{"formula": "tetragonal InSn2Br5", "sg": "I4/mcm", "xc": "HSE06", "computed direct gap E_g^dir [eV]": 2.89}